We ran DFT (r2SCAN) on FeLi2Pd3 (Cmmm, No. 65) and found that its bulk modulus is 105 GPa.

We ran r²SCANh on BCu16Ga15S16Te16 (P1, No. 1) and found that its theoretical band gap is 1.64 eV.

We ran r²SCANh on PtSe (P42/mmc, No. 131) and found that its formation energy is -0.46 eV/atom.

We ran the study of a defect (r²SCAN+rVV10, against HSE06's band edges, with one trapped carrier's self-interaction removed) on Zr incorporated on the Ta sublattice in Cl9TaTe (C2/c, No. 15) and found that its defect's formation energy in mid-gap, under the growth that favours it is 0.90 eV.

We ran DFT (r2SCAN) on CoMn5 (Cmmm, No. 65) and found that its density is 6.79 g/cm³, its energy above competing phases is 59 meV/atom, its cohesive energy is 3.53 eV/atom and its states at Fermi level is 0.62 per eV per atom.

We ran DFT (r2SCAN) on AsLa28Pd11 (Cm, No. 8) (remark: the magnetic order is undecided) and found that its largest atomic moment is 0.23 μB, its magnetisation is 0.02 T and its size of the spin polarisation at Fermi level is 2 %.

When KNb3O8 (Cmcm, No. 63) is calculated with hybrid DFT (HSE06), the theoretical least direct gap is 4.36 eV, the density is 4.06 g/cm³ and the energy above competing phases is -7 meV/atom.

We ran DFT (r2SCAN) on the (10-10) face of CsO2Tl (P63/mmc, No. 194) and found that its surface energy is 0.30 J/m2.